First-principles data

According to WC, the (111) surface of L12 AgPt3 (Pm-3m) (4.5 Å film) has a density of states within about 0.2 eV of the Fermi energy of 1.269 states/eV per atom. At the SevenNet-0 (machine-learned potential) level, the (10-10) surface of HfWN2 (P-3m1) (slab thickness = 5.0 Å) shows a surface energy γ of 0.58 J/m².